Computed values

At the BEEF-vdW on rescaled rev-vdW-DF2 geometries level, an interstitial F atom beneath the θ-CuAl2(001) surface with Al termination (F adlayer at 5.5 at./nm² (4 at./cell), most weakly held atom buried at its energetically preferred site no more than 2.15 Å down, rest of the layer still on the surface) (remark: the same calculation in rev-vdW-DF2 missed its lab check on pure metals) shows an energy relative to adsorbed F of 1.42 eV.

At the BEEF-vdW on rescaled rev-vdW-DF2 geometries level, atomic fluorine incorporated interstitially just below the (110)-oriented W surface (weakest-bound F at 5.3 atoms/nm² (3/cell), most stable site at 2.15–4.3 Å depth, others still adsorbed) (remark: the same calculation in rev-vdW-DF2 missed its lab check on pure metals) shows an energy relative to adsorbed F of 6.49 eV.

According to RPBE on rescaled rev-vdW-DF2 geometries, interstitial fluorine just below the silicon-terminated (112) surface of tetragonal MoSi2 (F adlayer at 4.8 at./nm² (4 at./cell), most weakly held atom buried at its energetically preferred site no more than 2.15 Å down, rest of the layer still on the surface) (remark: the same calculation in rev-vdW-DF2 missed its lab check on pure metals; a host atom moved far off its site) has an energy relative to adsorbed F of 3.97 eV.

At the rev-vdW-DF2 level, an interstitial F atom in the subsurface layers of the Al/Ir-terminated IrAl(110) slab (2.0 F nm⁻², minimum-energy subsurface site no deeper than 2.15 Å) (remark: this method missed its lab check on pure metals; a whole plane shifted sideways, so it may depend on the slab's size; reference state: has an imaginary mode, so a lower structure may lie near) shows an energy relative to adsorbed F of 4.57 eV.